a-HfO2 (6.7 OH/nm²), O atom (bonded to S, and to Hf of the surface) of intact adsorbed SO2, coverage 0.84 × 10¹⁴ cm⁻²; PBEsol ΔSCF on r²SCAN+rVV10 geometries (remark: its lab check passed, but had no case like this; one small patch, and a learned potential made the glass); binding energy E_b of the oxygen 1s level with respect to the vacuum level of the surface without adsorbates (calibrated to one measured line): 535.73 eV; O 1s core-level shift with respect to the substrate line: 1.22 eV
hydroxylated α-cristobalite SiO2(101) (single silanols, 4.9 OH/nm²), O atom (in C4H10AlO3; bonded to 2 O) of the adsorbed product of the step O-AlEt2* + O3 → O-AlEt(CH2CH2-OOOH)* (earlier: AlEt3 monomer binds at O-H and loses Et as C2H6), coverage 0.61 × 10¹⁴ cm⁻²; PBEsol ΔSCF on r²SCAN+rVV10 geometries (remark: its lab check passed, but had no case like this; the product may have lower forms; less sure, as electrons probably drifted into a level that the hole pulls down); binding energy E_b of the oxygen 1s level with respect to the vacuum level of the surface without adsorbates (calibrated to one measured line): 540.01 eV; O 1s core-level shift with respect to the substrate line: 2.07 eV